| Formula | Symmetry | Case | Method | Remark | Result |
|---|---|---|---|---|---|
| CaIrIn$_4$ | Pmma, no. 51 | - | DFT (LDA) | - | density of states within about 0.4 eV of the Fermi level 0.251 states/eV per atom |
| Mg5Rh2Pt | Pbam | - | DFT-HSE06 | - | density of states within about 0.4 eV of the Fermi level 0.314 states/eV per atom |
| MgZrPtPd | F-43m | Zn substituting for Mg, 1 in 8 | DFT-PBEsol | - | density of states within about 0.4 eV of the Fermi level 0.601 states/eV per atom |
| BiRu2AlO6 | R3 | neutral Ru vacancy (site 2 of 2), 40-atom cell | DFT-r2SCAN | - | density of states within about 0.4 eV of the Fermi level 0.263 states/eV per atom; spin polarisation near the Fermi level -82.64 %; net spin moment of the cell 10 μB; largest spin moment on one atom 1.107 μB |
| CoGa$_5$ | I4/mcm, no. 140 | - | AM05 | - | density of states within about 0.4 eV of the Fermi level 0.360 states/eV per atom |
| Yb$_2$Au$_3$Sn$_2$ | C2/m, no. 12 | - | DFT-PBEsol | doubtful: the average over energy may be far from the value at the Fermi level itself, and can even change the other way | density of states within about 0.4 eV of the Fermi level 3.984 states/eV per atom |
| HfTi$_2$VN$_4$ | P4mm, no. 99 | O substituting for N (O$_\text{N}$) (next to 1 Hf and 5 Ti), 1 in 16 | DFT-PBEsol | - | density of states within about 0.4 eV of the Fermi level 0.539 states/eV per atom |
| Ag$_5$ZnIn | P4/mmm, no. 123 | neutral vacant Zn site (Va$_\text{Zn}$), 28-atom cell | mTASK | - | density of states within about 0.4 eV of the Fermi level 0.291 states/eV per atom |
| CaCu$_4$In$_8$ | C2/m, no. 12 | neutral vacant In site (Va$_\text{In}$) (site 2 of 4), 26-atom cell | DFT-r2SCAN | - | density of states within about 0.4 eV of the Fermi level 0.316 states/eV per atom |
| TiTa$_3$Co$_8$ | P$\bar{4}$m2, no. 115 | Sn substituting for Ta (Sn$_\text{Ta}$) (next to 12 Co and 4 Ta), 1 in 6 | DFT-PBEsol | - | density of states within about 0.4 eV of the Fermi level 1.375 states/eV per atom; spin polarisation near the Fermi level -17.13 %; net spin moment of the cell 6.28 μB; largest spin moment on one atom 0.443 μB |
| Pb$_2$AsI | R3m, no. 160 | - | AM05 | - | density of states within about 0.4 eV of the Fermi level 0.104 states/eV per atom |
| Hf$_5$In | P4/mmm, no. 123 | - | OFR2 | - | density of states within about 0.4 eV of the Fermi level 1.060 states/eV per atom |